Computed values

Crystal & Space group & Case & Method & Remark & Result & expt. \\
\hline
KNbO6Te & P312, No. 149 & - & HSE & - & theoretical least direct gap 3.83 eV & - \\
Ca3Sc2Ge3O12 (calcium scandium germanate) & Ia-3d, No. 230 & - & HSE & - & theoretical least direct gap 5.54 eV & - \\
O2TeTm2 & I4/mmm, No. 139 & - & r²SCAN & 4f moments left out & net moment 0.00 μB/atom & - \\
MoO3 (molybdenum(VI) oxide) & P2_1/c, No. 14 & (0 0 1) slab & r2SCAN+U+rVV10 & - & ionization energy 8.16 eV & MoO3 (Pnma): ionisation energy 9.5 eV \\